r2SCAN meta-GGA run on BaSrPb6 [P3m1], (01-12) surface finished: surface energy γ = 0.41 J/m2
r2SCAN+rVV10 run on hexagonal Ti(0001) on columbite MgNb2O6(100) (remark: this method failed a lab check: work of separation) finished: work of separation per unit area = 4.84 J/m2